Calculated properties

Q: What does r2SCAN meta-GGA give for Ir-193 Moessbauer spectrometry of YIrAl4Ge2 [R-3m, No. 166]?
A: The QS(Ir) is -3.94 mm/s, the principal component of the electric field gradient at the iridium site is -25.6 ×10²¹ V/m² and the (Vxx − Vyy)/Vzz at the Ir site is 0.00.

Q: What does r2SCAN meta-GGA give for the 193Ir Mössbauer spectrum of Sr3Fe2IrO9 [P-3m1]?
A: The QS(Ir) is 0.13 mm/s, the principal component of the electric field gradient at the iridium site is 0.82 ×10²¹ V/m² and the (Vxx − Vyy)/Vzz at the Ir site is 0.00.

Task: estimate the r2SCAN meta-GGA result for Au-197 Moessbauer spectrometry of CuAuF4 [I4/mcm, No. 140].
Answer: QS(Au) -1.82 mm/s, principal component of the electric field gradient at the gold site -16.6 ×10²¹ V/m² and (Vxx − Vyy)/Vzz at the Au site 0.45

Q: What does r2SCAN meta-GGA give for the 197Au Mössbauer spectrum of Ba2AuGa3 [Fmmm]?
A: The QS(Au) is 5.03 mm/s, the principal component of the electric field gradient at the gold site is 47.4 ×10²¹ V/m² and the (Vxx − Vyy)/Vzz at the Au site is 0.05.

Q: What does r2SCAN meta-GGA give for Au-197 Moessbauer spectrometry of Sr2Ir3AuGa4 [P-4m2, No. 115]?
A: The QS(Au) is 2.66 mm/s, the principal component of the electric field gradient at the gold site is 25.1 ×10²¹ V/m² and the (Vxx − Vyy)/Vzz at the Au site is 0.00.

Q: What does r2SCAN meta-GGA give for Au-197 Moessbauer spectrometry of AuSc6S4 [Cmcm, No. 63]?
A: The QS(Au) is -2.32 mm/s, the principal component of the electric field gradient at the gold site is -19.0 ×10²¹ V/m² and the (Vxx − Vyy)/Vzz at the Au site is 0.97.

Task: estimate the r2SCAN meta-GGA result for Au-197 Moessbauer spectrometry of Sc2AuC [P6_3/mmc, No. 194].
Answer: QS(Au) 0.35 mm/s, principal component of the electric field gradient at the gold site 3.29 ×10²¹ V/m² and (Vxx − Vyy)/Vzz at the Au site 0.00

Q: What does r2SCAN meta-GGA give for Au-197 Moessbauer spectrometry of SrMg2Au2 [P4/mmm, No. 123]?
A: The QS(Au) is -1.75 mm/s, the principal component of the electric field gradient at the gold site is -16.5 ×10²¹ V/m² and the (Vxx − Vyy)/Vzz at the Au site is 0.00.